Simulation summary

Crystal & Case & Functional & Remark & Shortest cell edge in the pseudocubic setting [Å] & Intermediate edge length of the pseudocubic cell [Å] & max(a$_{pc}$, b$_{pc}$, c$_{pc}$) [Å] \\
\hline
HfO$_{2}$:Sc,F (Pbcn, Sc cation fraction 3.12%, F anion fraction 1.56%) & no applied stress, one SQS realization with cell contents Hf$_{31}$ScO$_{63}$F & DFT-r2SCAN & not checked against measurements & 4.905 & 5.224 & 5.739 \\
monoclinic Hf$_{0.25}$Zr$_{0.75}$O$_{2}$ (P21/c) missing 1.56% of its O atoms, with the resulting vacancies uncompensated & no applied stress, one SQS realization with cell contents Zr$_{24}$Hf$_{8}$O$_{63}$ & DFT-r2SCAN & not checked against measurements & 5.143 & 5.216 & 5.313 \\
antipolar orthorhombic (Pbca) ZrO$_{2}$ doped with 6.25 cat.% Ge & in-plane cell vectors of the polar phase's (111) plane scaled by -3% biaxial strain, own orientation of lowest energy, one special quasi-random Zr$_{30}$Ge$_{2}$O$_{64}$ cell & DFT-PBEsol & not checked against measurements & 4.966 & 5.011 & 5.188 \\
antipolar orthorhombic (Pbca) ZrO2 with Ba on 3.12% of the cation sites and compensating vacancies on 1.56% of the O sites & clamped to the polar phase's (111) plane at +3% biaxial strain, in its own lowest orientation, one quasi-random Zr31BaO63 cell & DFT-PBEsol & not checked against measurements & 5.114 & 5.158 & 5.333 \\
HfO$_{2}$:Ce (12.5 cat%) in the monoclinic P21/c phase & no applied stress, one SQS realization with cell contents Hf$_{28}$Ce$_{4}$O$_{64}$ & r2SCAN+rVV10 & - & 5.158 & 5.221 & 5.319 \\
vacancy-compensated Fe-doped HfO$_{2}$ (monoclinic, P21/c) with 6.25% Fe on cation sites and 1.56% vacancies on O sites & no applied stress, one SQS realization with cell contents Hf$_{30}$Fe$_{2}$O$_{63}$ & r2SCAN+rVV10 & not checked against measurements & 5.092 & 5.158 & 5.263 \\
tetragonal (P42/nmc) ZrO2 with Gd on 3.12% of the cation sites and F on 1.56% of the anion sites & stress-free, one quasi-random Zr31GdO63F cell & r2SCAN+rVV10 & not checked against measurements & 5.095 & 5.095 & 5.212 \\
Hf$_{0.5}$Zr$_{0.5}$O$_{2}$ in the tetragonal P42/nmc structure with Er replacing 6.25% of the cations, charge-balanced by vacancies on 1.56% of the O sites & in-plane cell vectors of the polar phase's (001) plane scaled by 0% biaxial strain, own orientation of lowest energy, one special quasi-random Hf$_{15}$Zr$_{15}$Er$_{2}$O$_{63}$ cell & DFT-PBEsol & not checked against measurements; the tetragonal cell is distorted, and is tetragonal only on average & 5.049 & 5.086 & 5.252 \\
non-polar orthorhombic (Pbcn) HfO2 with Zr on 25% of the cation sites, with the dopants filling adjacent cation planes in turn, normal to the polar phase's b axis & fully relaxed Hf$_{24}$Zr$_{8}$O$_{64}$ supercell & DFT-PBEsol & - & 4.924 & 5.200 & 5.708 \\
vacancy-compensated Ga-doped Hf$_{0.5}$Zr$_{0.5}$O$_{2}$ (monoclinic, P21/c) with 6.25% Ga on cation sites and 1.56% vacancies on O sites & in-plane cell vectors of the polar phase's (001) plane scaled by -1% biaxial strain, own orientation of lowest energy, one special quasi-random Hf$_{15}$Zr$_{15}$Ga$_{2}$O$_{63}$ cell & DFT-PBEsol & not checked against measurements & 4.973 & 5.183 & 5.309 \\
tetragonal (P42/nmc) ZrO2 with Y on 12.5% of the cation sites, Ge on 6.25% of the cation sites and compensating vacancies on 3.12% of the O sites & stress-free, one quasi-random Zr26Y4Ge2O62 cell & DFT-PBEsol & not checked against measurements & 5.092 & 5.118 & 5.139 \\
monoclinic (P21/c) ZrO2 with Sc on 3.12% of the cation sites and V on 3.12% of the cation sites & stress-free, one quasi-random Zr30ScVO64 cell & r2SCAN+rVV10 & not checked against measurements & 5.125 & 5.201 & 5.315 \\
monoclinic ZrO$_{2}$ (P21/c) missing 1.56% of its O atoms, with the resulting vacancies uncompensated & Zr$_{32}$O$_{63}$ supercell in its lowest-energy orientation, clamped to the -2% biaxially strained (001) plane of the polar phase & DFT-PBEsol & not checked against measurements & 4.950 & 5.150 & 5.359 \\
scandium-doped ZrO$_{2}$, antipolar orthorhombic phase (Pbca), 18.8% of cation sites doped, 4.69% of oxygen sites vacant as compensation & no applied stress, one SQS realization with cell contents Zr$_{26}$Sc$_{6}$O$_{61}$ & r2SCAN+rVV10 & not checked against measurements & 5.062 & 5.096 & 5.175 \\
monoclinic (P21/c) ZrO$_{2}$ with Sc on 3.12% of cation sites and Cl on 1.56% of anion sites & no applied stress, one SQS realization with cell contents Zr$_{31}$ScO$_{63}$Cl & DFT-r2SCAN & not checked against measurements & 5.154 & 5.257 & 5.300 \\
Y,Sc-codoped m-Hf$_{0.5}$Zr$_{0.5}$O$_{2}$ (P21/c), 6.25% Y and 6.25% Sc per cation site, compensating V_O on 3.12% of O sites & no applied stress, one SQS realization with cell contents Hf$_{14}$Zr$_{14}$Y$_{2}$Sc$_{2}$O$_{62}$ & r2SCAN+rVV10 & not checked against measurements & 5.163 & 5.187 & 5.320 \\
tetragonal HfO$_{2}$ (P42/nmc) with cation sites 12.5% occupied by P and 3.12% vacant as charge compensation & no applied stress, one SQS realization with cell contents Hf$_{27}$P$_{4}$O$_{64}$ & r2SCAN+rVV10 & not checked against measurements; the tetragonal cell is distorted, and is tetragonal only on average & 4.984 & 5.020 & 5.299 \\
lanthanum and niobium co-doped tetragonal-phase ZrO$_{2}$ (P42/nmc), at 12.5% and 12.5% of cation sites, respectively & no applied stress, one SQS realization with cell contents Zr$_{24}$La$_{4}$Nb$_{4}$O$_{64}$ & r2SCAN+rVV10 & not checked against measurements & 5.161 & 5.173 & 5.243 \\
HfO$_{2}$ in the tetragonal P42/nmc structure with Gd replacing 6.25% of the cations, charge-balanced by vacancies on 1.56% of the O sites & in-plane cell vectors of the polar phase's (111) plane scaled by -2% biaxial strain, own orientation of lowest energy, one special quasi-random Hf$_{30}$Gd$_{2}$O$_{63}$ cell & r2SCAN+rVV10 & not checked against measurements; the tetragonal cell is distorted, and is tetragonal only on average & 5.073 & 5.093 & 5.213 \\
HfO$_{2}$:Si (Pca2₁, Si on 6.25% of cation sites) & in-plane cell vectors of the polar phase's (111) plane scaled by -2% biaxial strain, own orientation of lowest energy, one special quasi-random Hf$_{30}$Si$_{2}$O$_{64}$ cell & DFT-r2SCAN & not checked against measurements & 4.963 & 5.002 & 5.279 \\
P42/nmc-phase HfO$_{2}$ whose cation sites are 12.5% Al and whose anion sites are 6.25% F & no applied stress, one SQS realization with cell contents Hf$_{28}$Al$_{4}$O$_{60}$F$_{4}$ & DFT-PBEsol & not checked against measurements; the tetragonal cell is distorted, and is tetragonal only on average & 5.004 & 5.036 & 5.190 \\
polar orthorhombic (Pca21) HfO2 with Mg on 3.12% of the cation sites and compensating vacancies on 1.56% of the O sites & clamped to the polar phase's (001) plane at -2% biaxial strain, in its own lowest orientation, one quasi-random Hf31MgO63 cell & DFT (LDA) & not checked against measurements & 4.876 & 5.070 & 5.196 \\
HfO$_{2}$:Sn (6.25 cat%) in the monoclinic P21/c phase & no applied stress, one SQS realization with cell contents Hf$_{30}$Sn$_{2}$O$_{64}$ & DFT-r2SCAN & not checked against measurements & 5.115 & 5.172 & 5.305 \\
P42/nmc-phase HfO$_{2}$ whose cation sites are 3.12% Sc and whose anion sites are 1.56% H & no applied stress, one SQS realization with cell contents Hf$_{31}$ScO$_{63}$H & DFT-HSE06 & not checked against measurements & 5.057 & 5.057 & 5.182 \\
vacancy-compensated Dy-doped ZrO$_{2}$ (monoclinic, P21/c) with 6.25% Dy on cation sites and 1.56% vacancies on O sites & no applied stress, one SQS realization with cell contents Zr$_{30}$Dy$_{2}$O$_{63}$ & DFT (LDA) & not checked against measurements & 5.122 & 5.184 & 5.270 \\
P42/nmc-phase ZrO$_{2}$ whose cation sites are 12.5% Al and whose anion sites are 6.25% F & no applied stress, one SQS realization with cell contents Zr$_{28}$Al$_{4}$O$_{60}$F$_{4}$ & DFT-HSE06 & not checked against measurements; the tetragonal cell is distorted, and is tetragonal only on average & 5.032 & 5.064 & 5.227 \\
P21/c ZrO$_{2}$ with 12.5% of the cations replaced by Y and 6.25% by W & no applied stress, one SQS realization with cell contents Zr$_{26}$Y$_{4}$W$_{2}$O$_{64}$ & r2SCAN+rVV10 & not checked against measurements & 5.149 & 5.252 & 5.289 \\
monoclinic (P21/c) HfO2 with Ba on 3.12% of the cation sites and compensating vacancies on 1.56% of the O sites & clamped to the polar phase's (111) plane at +2% biaxial strain, in its own lowest orientation, one quasi-random Hf31BaO63 cell & DFT-PBEsol & not checked against measurements & 4.942 & 5.118 & 5.311 \\
antipolar orthorhombic (Pbca) HfO$_{2}$ with Si on 6.25% of cation sites and uncompensated O vacancies on 1.56% of O sites & no applied stress, one SQS realization with cell contents Hf$_{30}$Si$_{2}$O$_{63}$ & DFT (LDA) & not checked against measurements & 4.940 & 4.996 & 5.154 \\
monoclinic (P21/c) HfO2 with Ca on 6.25% of the cation sites and compensating vacancies on 3.12% of the O sites & clamped to the polar phase's (111) plane at +2% biaxial strain, in its own lowest orientation, one quasi-random Hf30Ca2O62 cell & r2SCAN+rVV10 & not checked against measurements & 4.971 & 5.125 & 5.296 \\
antipolar orthorhombic (Pbca) ZrO2 with Mg on 3.12% of the cation sites and compensating vacancies on 1.56% of the O sites & clamped to the polar phase's (001) plane at -3% biaxial strain, in its own lowest orientation, one quasi-random Zr31MgO63 cell & DFT (LDA) & not checked against measurements & 4.864 & 5.047 & 5.254 \\
P21/c ZrO$_{2}$ with 6.25% of the cations replaced by Sr and 6.25% by Mo & no applied stress, one SQS realization with cell contents Zr$_{28}$Sr$_{2}$Mo$_{2}$O$_{64}$ & DFT-r2SCAN & not checked against measurements & 5.187 & 5.199 & 5.427 \\